{"compound": "YBiV₂O₈(100) surface", "space_group": "I-4m2, No. 119", "system": "film thickness 7.2 Å", "method": "HSE12+SOC", "remark": "doubtful: it includes the strain energy of another functional's geometry", "surface energy [J/m²]": 0.39}
{"compound": "CeTiGe(100) surface", "space_group": "P4/nmm, No. 129", "system": "film thickness 8.0 Å", "method": "PBEsol+SOC", "surface energy [J/m²]": 1.52}
{"compound": "Zr₄InGeN₂(11-20) surface", "space_group": "P-6m2, No. 187", "system": "film thickness 4.9 Å", "method": "HISS", "remark": "doubtful: it includes the strain energy of another functional's geometry", "surface energy [J/m²]": 1.76}
{"compound": "LaScAgGa(110) surface", "space_group": "F-43m, No. 216", "system": "film thickness 12.6 Å", "method": "HSE06", "remark": "doubtful: it includes the strain energy of another functional's geometry", "surface energy [J/m²]": 0.98}
{"compound": "LaSnSe", "space_group": "P4/nmm", "system": "(100) surface, 12.5 Å film", "method": "PET-OMat-S (machine-learned potential)", "surface energy [J/m²]": 0.78}
{"compound": "TiRuFeGe(110) surface", "space_group": "F-43m, No. 216", "system": "film thickness 4.2 Å", "method": "PET-OMat-S (machine-learned potential)", "surface energy [J/m²]": 2.01}
{"compound": "Rb₂NaRhCl₆(11-20) surface", "space_group": "P-3m1, No. 164", "system": "film thickness 10.4 Å", "method": "PET-OMAD-S (machine-learned potential)", "surface energy [J/m²]": 0.15}
{"compound": "CaGa₃Al(100) surface", "space_group": "I4mm, No. 107", "system": "film thickness 8.6 Å", "method": "LDA+SOC", "remark": "doubtful: it includes the strain energy of another functional's geometry", "surface energy [J/m²]": 0.89}
{"compound": "Cu6Al", "space_group": "R-3m", "system": "(0001) surface, 14.3 Å film", "method": "PBEsol", "surface energy [J/m²]": 1.68}
{"compound": "CdZnO₂(110) surface", "space_group": "Cmc2₁, No. 36", "system": "film thickness 9.1 Å", "method": "PBEsol", "remark": "doubtful: the cells may differ in a second way, such as a distortion that only some of them made, so their differences needn't come from the stated change", "surface energy [J/m²]": 0.87}
{"compound": "MgLaNO(100) surface", "space_group": "Pca2₁, No. 29", "system": "film thickness 8.5 Å", "method": "SevenNet-l3i5 (machine-learned potential)", "surface energy [J/m²]": 0.79}
{"compound": "BaRu2O8", "space_group": "C2/m", "system": "(110) surface, 4.7 Å film", "method": "r2SCAN", "surface energy [J/m²]": 0.10}
{"compound": "CdZn₃S₃Se(010) surface", "space_group": "Cm, No. 8", "system": "film thickness 7.8 Å", "method": "HSE06", "surface energy [J/m²]": 0.35}
{"compound": "TaRuO4", "space_group": "I41md", "system": "(100) surface, 10.2 Å film", "method": "LDA", "remark": "doubtful: it includes the strain energy of another functional's geometry", "surface energy [J/m²]": 1.58}
{"compound": "Fe₅Ni₇(100) surface", "space_group": "C2/m, No. 12", "system": "film thickness 10.5 Å", "method": "WC", "remark": "doubtful: it includes the strain energy of another functional's geometry", "surface energy [J/m²]": 2.91}
{"compound": "V₂SiN₂S₂(11-20) surface", "space_group": "P-6m2, No. 187", "system": "film thickness 6.0 Å", "method": "PET-MAD-S 1.6 (machine-learned potential)", "surface energy [J/m²]": 1.54}
{"compound": "CoPd(0001) surface", "space_group": "R-3m, No. 166", "system": "film thickness 8.4 Å", "method": "LDA", "remark": "doubtful: it includes the strain energy of another functional's geometry", "surface energy [J/m²]": 1.73}
{"compound": "ScRh₃(111) surface", "space_group": "Pm-3m, No. 221", "system": "film thickness 4.5 Å", "method": "optB88-vdW", "remark": "doubtful: it includes the strain energy of another functional's geometry", "surface energy [J/m²]": 2.09}
{"compound": "Sn5Se5S", "space_group": "C2/m", "system": "(100) surface, 12.2 Å film", "method": "r2SCAN+SOC", "remark": "doubtful: it includes the strain energy of another functional's geometry", "surface energy [J/m²]": 0.44}
{"compound": "Na6MgSn2", "space_group": "C2/m", "system": "(001) surface, 9.2 Å film", "method": "LDA", "remark": "doubtful: it includes the strain energy of another functional's geometry", "surface energy [J/m²]": 0.29}
{"compound": "VAgAl₂(110) surface", "space_group": "P4/mmm, No. 123", "system": "film thickness 3.9 Å", "method": "PET-OMat-S (machine-learned potential)", "surface energy [J/m²]": 1.34}
{"compound": "FePt₃(100) surface", "space_group": "I4/mmm, No. 139", "system": "film thickness 5.8 Å", "method": "MEAM (force field)", "surface energy [J/m²]": 2.61}
{"compound": "CsO₃Br(11-20) surface", "space_group": "R3m, No. 160", "system": "film thickness 16.1 Å", "method": "LDA", "remark": "doubtful: it includes the strain energy of another functional's geometry", "surface energy [J/m²]": 0.23}
{"compound": "SrRh₂Zn(10-10) surface", "space_group": "R-3m, No. 166", "system": "film thickness 7.6 Å", "method": "vdW-DF2", "remark": "doubtful: it includes the strain energy of another functional's geometry", "surface energy [J/m²]": 1.13}